First-principles data

Co2 Os1 Sc12 Si2 Sn1 [No. 71]
functional: r2SCAN
formation energy: -0.49 eV atom⁻¹

orthorhombic barium orthosilicate
functional: HSE06
calculated direct band gap: 6.42 eV

Ba1 Rh2 Se4(010) surface [No. 59]
functional: r2SCAN+rVV10
specific surface energy: 0.68 J/m²

NaSbTe2 [C2/c]
functional: r2SCAN+rVV10
crystal density: 5.14 g/cm³
energy above the convex hull of competing phases: 7 meV atom⁻¹
crystal binding energy relative to isolated atoms: 2.76 eV atom⁻¹
measured: NaSbTe2 (cubic, Fm-3m): density = 5.24 g/cm³ (calculated from lattice parameters; quenched, metastable)

FeOsAl4 [I41/amd]
functional: HSE06
calculated band gap: 1.23 eV

AsSe2 [C2/m]
functional: r2SCAN+rVV10
V/N: 24.8 A^3/atom

Bi3 Sb1 Sr8 Te2 [No. 5]
functional: r2SCAN+rVV10
V/N: 36.0 A^3/atom

CsCl-type IrGa
functional: r2SCAN
crystal density: 15.69 g/cm³
energy above the convex hull of competing phases: 11 meV atom⁻¹
crystal binding energy relative to isolated atoms: 5.41 eV atom⁻¹
density of states at the Fermi energy: 0.26 per eV per atom

Ga3 Ir1 Mn1 Rh3(110) surface [No. 227], slab: large
functional: RPBE
O adsorption energy (RPBE): 0.40 eV

Ir2 Si1 Zn1 [No. 225]
functional: r2SCAN
V/N: 13.1 A^3/atom

β-germanium diselenide(001) surface
functional: r2SCAN+rVV10
semilocal electron affinity χ = E_vac − EC: 4.05 eV
ionization potential (semilocal DFT): 5.88 eV

O7 Ti2 Tl2 [No. 227]
functional: r2SCAN+U
bulk modulus B0: 181 GPa

Mg2 Na3 Nb1 O6 [No. 12]
functional: PBEsol
modulus of rigidity: 72 GPa
modulus of elasticity in tension: 176 GPa

Ba4CaGa2Bi [I4/mcm]
functional: r2SCAN
magnetic moment per atom: 0.12 μB per atom

As2 Ga4 S3 [No. 36]
functional: r2SCAN+rVV10
modulus of rigidity: 30 GPa
modulus of elasticity in tension: 74 GPa

Bi1 Na1 Te2(10-14) surface [No. 166]
functional: r2SCAN+rVV10
specific surface energy: 0.35 J/m²